First-principles data

Compound & Symmetry & Case & Theory & Remark & Result \\
\hline
amorphous InGaZnO_x (In/Ga/Zn molar ratio 5/1/6) & - & O atom (neighbours Ga at 1.85 Å (which has 4 O), Zn at 1.97 Å (4 O), Zn at 2.10 Å (4 O), In at 2.24 Å (6 O); 3.59 Å from the defect) at an O vacancy (charge 0; the missing O was bonded to 2 In and 2 Zn; nearest metals In at 1.8 Å, In at 1.9 Å, Zn at 2.0 Å, Zn at 2.6 Å and Ga at 3.7 Å) & HSE06 on r2SCAN geometries & such values missed their lab check; a learned potential made the glass & nuclear quadrupole coupling constant C_Q of ¹⁷O -2.55 MHz; EFG tensor asymmetry 0.43 \\
amorphous In-Ga oxide (In:Ga = 1:2) & - & O atom (bonded to 1 In and 2 Ga; 2.91 Å from the defect) at interstitial H (charge -1; as H on metal; nearest metals In at 1.7 Å, In at 2.3 Å, Ga at 3.0 Å, In at 3.1 Å and Ga at 3.1 Å) & HSE06 on r2SCAN geometries & such values missed their lab check; a learned potential made the glass; usually not the lowest form at this charge & nuclear quadrupole coupling constant C_Q of ¹⁷O 4.61 MHz \\
Mo & Im-3m & Mo-site Bi at an edge dislocation with b ∥ ⟨100⟩, slip vector ⟨100⟩ on (011), line sense along ⟨011⟩, one defect per 8.9 Å of dislocation length & GGA-PBEsol & - & bulk value of the shortest Bi bond length 2.80 Å; q_Löwdin(Bi), bulk -0.01 e \\
amorphous SiO$_{2}$ surface carrying 4.1 × 10¹⁴ OH/cm² & - & band of the Si-O stretch of OH bonded to Si (mixed with the motion of the slab's own bonds; one mode per cell) at the reacting site after the step O-H* + O-SiCl3* → (O)2SiCl2* + HCl (earlier: SiCl4 binds at O-H and loses Cl as HCl), 1.5 nm² supercell & GGA-PBEsol & such values missed their lab check in r2SCAN+rVV10; one small patch, and a learned potential made the glass; the product may have lower forms & harmonic frequency 1014 cm⁻¹ \\
zinc blende InSb & F-43m & $\mathrm{Li_{In}}$ & DD-RSH-CAM & a further charge may be stable; this method missed its lab check & highest stable charge state 0.00 e; lower end of the stable charge-state range -2 e \\
initially bare bixbyite Y2O3(111), after replacing 6.2 O per nm² by S & - & 1.94 nm² cell & r2SCAN+rVV10 & a rebuilt layer, which a real surface needn't reach; from a provisional projection & avg. ICOHP (Y–O back bonds, intact), before modification, surface Y binding 1 added S -3.73 eV; average Y-O back-bond ICOHP after surface modification (unbroken bonds, surface Y with 1 added S) -3.84 eV \\
interstitial oxygen near the interface between amorphous HfO$_{2}$ and the underlying amorphous Al$_{2}$O$_{3}$ & - & in a-Al$_{2}$O$_{3}$, 0.3 Å from interface 2, bonded to 2 Al + 1 Hf for q = 0 and 2 Al + 1 Hf for q = -2 & r²SCAN & one site in one model; a metastable level in HSE06; the same calculation in HSE06 missed its lab check & (0/-1) charge transition level above the VBM of amorphous HfO$_{2}$ 1.50 eV \\
monoclinic (P21/c) HfO2 with Al on 12.5% of the cation sites and compensating vacancies on 3.12% of the O sites & - & clamped to the polar phase's (001) plane at 0% biaxial strain, in its own lowest orientation, one quasi-random Hf28Al4O62 cell & GGA-PBEsol & not checked against measurements; a more distorted form of the stress-free polar phase is lower & energy difference from the polar Pca2_1 film, E − E$_{film}$(Pca2_1) -61.4 meV per formula unit \\
Ru(0001)-(2×2) with 0.25 ML of O in hcp sites & - & Co atom (in C12H9Co2O6; bonded to 5 C) of reacted dicobalt hexacarbonyl tert-butylacetylene (split into C12H9Co2O6 (on O and Ru) and H (on Ru)), 0.57 nm⁻² coverage & r2SCAN ΔSCF on r2SCAN+rVV10 geometries & not checked against measurements; other products may be lower; less sure for a transition metal in a compound & core-level Co 2p3/2 binding-energy shift (relative to Co bonded to 5 C and Co in gaseous CCTBA, after adding the adsorbate-free surface's work function) -2.49 eV; initial-state part of the Co 2p3/2 shift (relative to Co bonded to 5 C and Co in gaseous CCTBA, after adding the adsorbate-free surface's work function) -0.41 eV; final-state (screening) part of the Co 2p3/2 shift (relative to Co bonded to 5 C and Co in gaseous CCTBA, after adding the adsorbate-free surface's work function) -2.08 eV \\
protonolysis reaction BBr$_{3}$(g) + HN(CH$_{3}$)$_{2}$(g) → BBr$_{2}$N(CH$_{3}$)$_{2}$(g) + HBr(g) & - & - & PW6B95-D3(BJ)//ωB97X-D3(BJ) & the same calculation in ωB97M-V missed its lab check on activation energies & enthalpy of the singlet transition state relative to the separated reactants at 298 K -21.7 kJ/mol \\
BN & F-43m & primary knock-on boron atom, [0.34 0.92 -1] knock-on in a 184-atom cell at 0 K, 4-fold coordinated by N, launched 49° from the vector to a bonded neighbour, initial line of flight passing 0.6 Å from the B atom 2.5 Å ahead & r2SCAN molecular dynamics & - & max. PKA displacement (E$_{PKA}$ = 67.5 eV) 3.87 Å; max. PKA displacement (E$_{PKA}$ = 74 eV) 3.93 Å \\
hydroxylated β-Ga2O3(010), with 5.8 terminal OH and 5.8 bridging OH per nm² & - & reaction OH* + NH3 → NH2* + H2O (surface group's replacement), 1.37 nm² cell & r2SCAN+rVV10 & not checked against measurements & reactant adsorption energy (negative if bound) -1.20 eV; reaction energy ΔE, separated reactants → separated products 0.31 eV; reaction energy excluding product desorption (separated reactants to adsorbed products) -0.31 eV; product desorption energy 0.62 eV \\